Calculated properties

Tc3Se4I (P21/c), I-site vacancy (VI), optimal growth conditions for forming the defect; r²SCAN+rVV10 with HSE06 band edges; energy of defect formation with the Fermi level at the gap centre: 1.26 eV
Zn2P2S6 (C2/m), P vacancy, in the growth that favours it most; r²SCAN+rVV10 with HSE06 band edges; energy of defect formation with the Fermi level at the gap centre: 2.37 eV